First-principles data

| compound | system | theory | remark | result |
|---|---|---|---|---|
| α-cristobalite SiO2(101) with 4.9 single silanols per nm² | band of the O-H stretch of hydrogen-bonded OH bonded to Si (one mode per cell) at the reacting site after the step B-O-H* + HfCl4 → B-O-HfCl3* + HCl (earlier: BCl3 binds at O-H and loses Cl as HCl, then H2O replaces the grafted group's Cl with OH, releasing HCl (twice)), 1.6 nm² cell | r²SCAN+rVV10 | the product may have lower forms | mean length of the stretching bonds 0.983 Å; Cartesian force constant between the bond's two atoms (along the bond) 39.8 eV/Å²; hydrogen-bond length from H to O 1.77 Å |
| ferroelectric orthorhombic HfO2 | pair made of a magnesium substitutional on hafnium and a carbon substitutional on oxygen (Mg_Hf–C_O), charge +4, at a 4-fold site of O, C1 symmetry, local vibrational mode: the 3rd highest of 4, mostly of atoms other than the defect's C and Mg | PBEsol at r²SCAN's lattice | its lab check passed, but had no case like this | harmonic wavenumber 1057 cm-1 |